Simulation summary

KBiHf2O6 (R3) was studied in LDA+U, where its mean electron effective mass equals 0.50 electron masses.
CsK2Ag3C6 (C2/m) was studied in vdW-DF, where its computed smallest direct gap equals 2.852 eV.